Calculated properties

When Ga2CuAgO4 [P-6m2] is calculated with HSE06, the ΔHf is -1.36 eV per atom.
We ran r2SCAN on ZnGeO3 [P-31c] and found that its calculated Eg (direct) is 3.07 eV.
We ran r2SCAN+rVV10 on CuLaTe2 [P21/c] and found that its ΔHf is -1.19 eV per atom.
When a (110)-oriented surface of V12BeCa3O32 [P1] is calculated with r2SCAN (remark: may be polar), the surface energy γ is 0.59 J m⁻².
When BiIn32P31 [P-43m] is calculated with r2SCAN+rVV10, the ΔHf is -0.33 eV per atom.
When NiO2 [R-3m] is calculated with r2SCAN+U+rVV10, the bulk modulus K is 86 GPa.
When KSiB5 [P4mm] is calculated with r2SCAN+rVV10, the ΔHf is -0.11 eV per atom.
We ran r2SCAN on ScPdO2 [R-3m] and found that its calculated band gap is 0.00 eV.
When Pt3NiSi4 [Pm] is calculated with PBEsol, the density is 11.10 g/cm³, the formation energy with respect to competing phases is 1 meV per atom and the DOS at EF is 0.26 per eV per atom.
We ran r2SCAN+rVV10 on InBi7S12 [Pm] and found that its density is 6.59 g/cm³, its formation energy with respect to competing phases is 28 meV per atom and its cohesive energy (E_coh) is 3.34 eV per atom.
We ran r2SCAN on Al4Zr6N3 [C2/m] and found that its net spin moment is 0.00 μB/atom.
We ran r2SCAN on Pd6ZrNa [P4/mmm] and found that its bulk modulus K is 133 GPa.
When CoNi3Te8 [P2/m] is calculated with r2SCAN, the elastic shear modulus is 36 GPa and the Young modulus is 88 GPa.
We ran r2SCAN+rVV10 on Ca3B2N4 [Pm-3m] and found that its V/N is 14.0 Å3/atom.
When Er2ZnSe4 [R-3m] is calculated with HSE06 (remark: 4f levels left out), the calculated band gap is 1.99 eV.
When HgMgSe2 [Pmn21] is calculated with G₀W₀@r2SCAN (with r2SCAN's spin-orbit coupling added), the calculated energy of the minimum direct gap above Eg in G₀W₀ with SO coupling is 0.00 eV.